DFT results

Compound & Case & Functional & Remark & Emission width at 0 K (electron capture at charge +1) [eV] & Emission width at 0 K (hole capture at charge 0) [eV] \\
\hline
4H-silicon carbide & O atom occupying a C lattice site next to a missing C atom (OC–VC), at the h site of C and the k site of C, spin moment 1 μB in charge state +1 and 0 μB in charge state 0 & HISS & such values missed their lab check & 0.43 & 0.40 \\